Task: estimate the r2SCAN+rVV10 result for a (100)-oriented BaAg₂O₂ surface (#141).
Answer: IP 4.1 eV

Q: What does r2SCAN+D4 give for PtTe₄ (#125)?
A: The net spin moment is 0.0 μB/atom.

Task: estimate the DFT (r2SCAN) result for the (0001) surface of Zr3Au2C2 (R-3m) (slab: large).
Answer: fluorine adsorption energy calculated with the r²SCAN functional -0.20 eV

Q: What does r2SCAN+U+rVV10 give for a (0001)-oriented Tl₂TiF₆ surface (#164)?
A: The surface energy per unit area is 0.3 J m⁻².